Computed values

Formula & Symmetry & Functional & Volume [Å³/atom] \\
\hline
Bi$_{2}$Sn$_{5}$Ag$_{3}$ & P3m1 & r2SCAN+rVV10 & 29.5 \\
TiSn3O5 & C2/c & r2SCAN+rVV10 & 16.7 \\
Mn$_{4}$NbHf & P6$_{3}$mc & GGA-PBEsol & 13.1 \\
GaHfSbO6 & P321 & r2SCAN+rVV10 & 11.0 \\